Computed values

hexagonal Ba3As2P in P-62m; HSE06+SOC; thermoelectric power of the undoped crystal at 600 K with density-of-states scattering -760 μV/K; thermoelectric power of the undoped crystal at 900 K with density-of-states scattering -531 μV/K
zinc-blende CdTe in F-43m; HSE06+SOC; thermoelectric power of the undoped crystal at 900 K with density-of-states scattering -707 μV/K
Y6NiBr10 in P-1; r2SCAN+SOC (remark: The undoped crystal's own electrons and holes change the coefficient by 10 μV/K or more up to 10¹⁹ per cm³ at 600 K and up to 10²⁰ at 900 K, and the second set's often at heavier doping and lower temperature too. Those values, of which some even have their sign reversed, hang on the gap, and on giving electrons and holes the same relaxation time. r2SCAN usually makes a gap too narrow. HSE06 gives these bands a gap of 0.86 eV); thermoelectric power of the undoped crystal at 300 K with density-of-states scattering -697 μV/K; thermoelectric power of the undoped crystal at 600 K with density-of-states scattering -380 μV/K; thermoelectric power of the undoped crystal at 900 K with density-of-states scattering -289 μV/K
tetragonal Ba3Si4 in P42/mnm; r2SCAN+SOC (remark: The undoped crystal's own electrons and holes change the coefficient by 10 μV/K or more up to 10¹⁹ per cm³ at 300 K, up to 10²⁰ at 600 K and up to 10²¹ at 900 K, and the second set's often at heavier doping and lower temperature too. Those values, of which some even have their sign reversed, hang on the gap, and on giving electrons and holes the same relaxation time. r2SCAN usually makes a gap too narrow. HSE06 gives these bands a gap of 0.33 eV); thermoelectric power of the undoped crystal at 300 K with density-of-states scattering -216 μV/K; thermoelectric power of the undoped crystal at 600 K with density-of-states scattering -142 μV/K; thermoelectric power of the undoped crystal at 900 K with density-of-states scattering -117 μV/K